First-principles data

Formula	Symmetry	Case	Functional	Remark	Computed bandgap [eV]
tetragonal WNi$_3$MgZn	I4/mmm	-	PBEsol	-	0.0
hexagonal niobium monotelluride	P$\bar{6}$m2	-	HSE06	-	0.0
BeAg2PbSe4	I-4	-	PBEsol	-	0.0
K2AuBr2Cl2	Cmmm	-1.5% biaxial strain in the (001) plane, other dimensions held	PBEsol	-	0.0
monoclinic Sn$_3$SiGe$_4$	Cm	at 1 GPa	r2SCAN	-	0.0
monoclinic Ag$_2$ZnSiS$_2$Te$_2$	C2	-	vdW-DF-C09	-	0.7
orthorhombic Al$_3$BSb$_3$As	Amm2	-	LDA+SOC	doubtful: the gap is so narrow that the bands may be crossed or inverted	0.1
rhombohedral Mg$_3$Hg$_2$SSe$_4$	R3m	-	PBEsol	-	0.2